Calculated properties

MACE-MPA-0 (machine-learned potential) predicts that the (010) surface of KMnF4 (P21/c) (d_slab = 7.7 Å) has an E_surf of 0.35 J m⁻². HSEsol predicts that the (100) surface of Ag4Cu3 (C2/m) (9.4 Å film) (remark: doubtful: it includes the strain energy of another functional's geometry) has an E_surf of 1.19 J m⁻².